First-principles data

Within r2SCAN, Sc2AlF9 (P-3m1, No. 164) (under biaxial strain of -1.6% in the (0001) plane) is found to have a static relative permittivity of 6.
YHf2Rh3 (P4/mmm, No. 123) was studied in r2SCAN, where its cell volume per atom equals 18 A^3/atom.
Within HSE06, Zr2GaN (C2/m, No. 12) is found to have a cell volume per atom of 16 A^3/atom.
Within HSE06, Ti4AuSnC2 (P-6m2, No. 187) (same cell size and shape as V4AuSnC2) is found to have a N(E) within ~0.2 eV of E_F of 0.400 states/eV per atom.
Within PBEsol, Ti3Zn2In (P4/mmm, No. 123) is found to have a softest optical mode frequency at q = 0 (negative if unstable) of 87.22 cm-1.
In4As3Sb (R3m) (-1.5% biaxial strain in the (0001) plane, other dimensions held) was studied in r2SCAN, where its avg. NN distance r_NN equals 2.645 Å, its minimum first-shell distance around As equals 2.619 Å and its d_max from As to its first coordination shell equals 2.645 Å.
RbAg2H3 (Immm, No. 71) (same cell size and shape as RbNa2H3) was studied in r2SCAN, where its N(E) within ~0.2 eV of E_F equals 0.098 states/eV per atom.
Within HSE06, FrRbSe3S (Cm) is found to have a N(E) within ~0.4 eV of E_F of 0.279 states/eV per atom.
ZnIn2Te4 (I-4, No. 82) (same cell size and shape as CdIn2Te4) was studied in HSE06, where its calculated minimum direct band gap equals 1.639 eV. When unstrained ZnIn2Te4 (I-4) is measured, the smallest direct gap is 1.87 eV (reflectivity).
Within HSE06+D3(BJ), HfTe2S (P2_1/m, No. 11) is found to have a ΔE_f of -1.0 eV per atom.
YFeSi (P4/nmm, No. 129) was studied in LDA, where its ΔE_f equals -0.8 eV per atom.
Within LDA, CoTeI (Pmmn, No. 59) (+1.6% uniaxial strain parallel to [100]) (remark: without LO-TO splitting) is found to have a top zone-centre optical mode of 252 cm-1.
Within PBEsol, CsMg4P3 (P4/mmm, No. 123) is found to have a bulk elastic modulus of 32 GPa.
Within HSE12s, BaLaCu2Ge2 (P4mm, No. 99) is found to have a cell volume per atom of 24 A^3/atom.
Within PBEsol, MoNi3 (Pmmm, No. 47) is found to have an electron-phonon resistivity at 300 K of 15 μΩ-cm.
InGa3Al2N6 (Pmm2, No. 25) was studied in LDA, where its calculated bandgap energy equals 1.6 eV.